DFT results

compound  space group  case  method  remark  dissolution energy of Ca from bulk Ca (Nb-rich) [eV]  dissolution energy of Ca from bulk Ca (N-rich) [eV]
tetragonal niobium nitride Nb4N3  I4/mmm  substitutional calcium impurity at the niobium site (Ca_Nb), most stable of the symmetry-inequivalent sites, chemical-potential limits from the pure elements or the onset of spontaneous vacancies, other compounds neglected  RPBE on r2SCAN geometries  not checked against measurements  0.47  -0.90